Simulation summary

orthorhombic VCo [Pmma, #51] (NM calculation) was studied in DFT (r2SCAN), where its calculated band gap E$_g$ equals 0.00 eV.
orthorhombic KNaAuSb [Pmmn, #59] was studied in hybrid DFT (HSE06), where its calculated band gap E$_g$ equals 1.06 eV.
cubic NaBaCdBi [F-43m, #216] was studied in hybrid DFT (HSE06), where its calculated band gap E$_g$ equals 0.60 eV.
SbB3N3 [P3] was studied in hybrid DFT (HSE06), where its calculated band gap E$_g$ equals 1.44 eV.
Within hybrid DFT (HSE06), NaAgGaAlO4 [Pc] is found to have a calculated band gap E$_g$ of 2.77 eV.
Within r²SCANh, Li5BaYHgSb4 [P3m1] is found to have a calculated band gap E$_g$ of 0.46 eV.
When CaSnO3 (Pnma) is measured, the optical gap is 4.44 eV (perovskite). orthorhombic calcium metastannate was studied in an optimally tuned hybrid with spin-orbit coupling, where its calculated band gap E$_g$ equals 5.05 eV.
tetragonal AgZnAuSiTe$_4$ [I-4, #82] was studied in HSE06+D3, where its calculated band gap E$_g$ equals 1.35 eV.
Within hybrid DFT (HSE06), monoclinic Ba$_3$Sr$_2$Ge$_2$N$_6$ [C2/c, #15] is found to have a calculated band gap E$_g$ of 2.55 eV.
trigonal YInN$_2$ [P3m1, #156] was studied in hybrid DFT (HSE06), where its calculated band gap E$_g$ equals 1.92 eV.
TlNbI3Br2Cl [P1] was studied in r²SCAN+rVV10, where its calculated band gap E$_g$ equals 1.00 eV.
orthorhombic copper antimony ditelluride [Cmc2$_1$, #36] was studied in hybrid DFT (HSE06), where its calculated band gap E$_g$ equals 0.61 eV.
cubic Ga$_4$SbSi$_3$P$_3$N$_{12}$ [P-43n, #218] was studied in DFT (r2SCAN), where its calculated band gap E$_g$ equals 4.48 eV.
In experiments on V2O5 (Pmmn), the band gap is 2.34 eV. monoclinic divanadium pentoxide [C2/m, #12] was studied in hybrid DFT (HSE06), where its calculated band gap E$_g$ equals 3.14 eV.
Within DFT (r2SCAN), CdTaNbO6 [P3] is found to have a calculated band gap E$_g$ of 3.84 eV.
Within DD-r²SCANH with spin-orbit coupling, tetragonal BiB$_2$S$_4$ [P4/nnc, #126] is found to have a calculated band gap E$_g$ of 2.25 eV.
Within DFT (r2SCAN), tetragonal SrMg$_2$Ga$_2$N$_4$ [P4/m, #83] is found to have a calculated band gap E$_g$ of 2.17 eV.
Within HSE06+D3, rhombohedral Li$_2$Pb$_2$Te$_3$ [R-3m, #166] is found to have a calculated band gap E$_g$ of 1.61 eV.
Within DFT (r2SCAN), orthorhombic SrSb$_2$Te$_8$Se$_2$ [C222$_1$, #20] is found to have a calculated band gap E$_g$ of 0.75 eV.
Ta2S [P63/mmc] was studied in optB86b-vdW, where its calculated band gap E$_g$ equals 0.00 eV.
Within r²SCAN+rVV10, rhombohedral MgHgTe$_2$ [R3m, #160] is found to have a calculated band gap E$_g$ of 0.63 eV.
rhombohedral Ga$_3$SiAs$_3$ [R3, #146] (NM calculation) was studied in DFT (r2SCAN), where its calculated band gap E$_g$ equals 1.23 eV.
Within HSEsol, orthorhombic LiCaBr$_3$Cl$_2$ [Pnma, #62] is found to have a calculated band gap E$_g$ of 2.89 eV.
Within DFT (r2SCAN), monoclinic NaCaTi$_2$W$_2$Co$_4$GeAs$_5$ [Pm, #6] is found to have a calculated band gap E$_g$ of 0.56 eV.
Zr4C3Cl2 [P-3m1] was studied in DFT (r2SCAN), where its calculated band gap E$_g$ equals 0.00 eV.
Within HSE06+D3, orthorhombic Sn(OH)N [Cmc2$_1$, #36] is found to have a calculated band gap E$_g$ of 2.03 eV.
Within hybrid DFT (HSE06), rhombohedral K$_3$Nd$_4$InTe$_8$ [R-3m, #166] (remark: 4f levels left out) is found to have a calculated band gap E$_g$ of 1.19 eV.
Within r²SCAN+U, tetragonal LiMg$_2$Ni$_4$AlO$_8$ [I4/mmm, #139] is found to have a calculated band gap E$_g$ of 3.54 eV.
monoclinic Rb$_3$Cd$_7$TlIn$_3$Sb$_{13}$ [Cm, #8] was studied in hybrid DFT (HSE06), where its calculated band gap E$_g$ equals 0.88 eV.
Within r²SCAN+U, orthorhombic KRh$_2$VO$_6$ [Cmc2$_1$, #36] is found to have a calculated band gap E$_g$ of 0.92 eV.
orthorhombic V$_2$CrMnSi [P2$_1$2$_1$2$_1$, #19] was studied in hybrid DFT (HSE06), where its calculated band gap E$_g$ equals 0.00 eV.
trigonal GaSbHBr [P3m1, #156] was studied in r²SCAN+rVV10, where its calculated band gap E$_g$ equals 0.98 eV.